DFT-r2SCAN gives SnHgAg$_{2}$S$_{2}$Se$_{2}$ [P1] (P1 order with 67% unlike pairs) an E − E(C2 ordering) of 24.42 meV atom⁻¹.

DFT-HSE06 predicts that Al$_{3}$Cu$_{2}$NiZrSc$_{2}$ [Amm2] (+2.25% biaxial strain in the (100) plane, other dimensions held) has a DOS near E$_{F}$ (about ±0.2 eV) of 0.378 states/eV per atom, a strain energy E$_{s}$ of 11.98 meV atom⁻¹ and a direction-averaged in-plane stress σ$_{ip}$ (positive for tension) of 5.063 GPa.

DFT-r2SCAN gives InAlO$_{3}$ (indium aluminum oxide) [R3c] (-2% biaxial strain in the (10-10) plane) a softest optical mode frequency at q = 0 (negative if unstable) of 148.7 1/cm, an average high-frequency dielectric constant of 3.849 and a mean long-wavelength refractive index of 1.962.

DFT-PBEsol gives NaHoO2 [R-3m] a computed bandgap of 0.38 eV.